Computed values

Crystal	Symmetry	Case	Theory	Surface energy relative to the bulk and H2 molecules [J/m²]
Sn2SiGe3	I-4m2	(100) surface, 8.4 Å film, hydrogen-capped	PET-OMat-S (machine-learned potential)	0.247